cubic Sr₂ScReO₆ in Fm3̄m, No. 225, +0.75% biaxial strain in the (001) plane; DFT-r2SCAN; DOS near EF (about ±0.2 eV): 0.285 states/eV per atom